First-principles data

- InGaZnO4 with an amorphous structure, H atom (neighbours Zn at 1.63 Å (which has 3 O), Ga at 1.84 Å (5 O); nearest O at 2.55 and 2.57 Å) at an O vacancy holding two H (charge 0; as two H on metals; the missing O was bonded to 1 In, 1 Ga and 1 Zn; nearest metals Ga at 1.8 Å, Zn at 2.2 Å, In at 2.3 Å, Zn at 2.8 Å and Ga at 3.6 Å): LAK on r2SCAN geometries (remark: such values missed their lab check, which had only other elements; a learned potential made the glass; includes a lasting rearrangement of the glass) quadrupole coupling C_Q of ²H 0.061 MHz, field-gradient asymmetry η 0.42
- atomic H adsorbed on α-cristobalite SiO2(101) with 2.4 OSiMe3 and 2.4 OH per nm², adsorbate loading of 0.61 per nm²: r2SCAN+rVV10 in VASP (remark: not checked against measurements; one of several forms of this termination; at best metastable, as a reacted form is lower in r2SCAN+rVV10) adsorption energy (negative if bound) -0.13 eV, adsorption energy (against half a free H2 molecule) 2.21 eV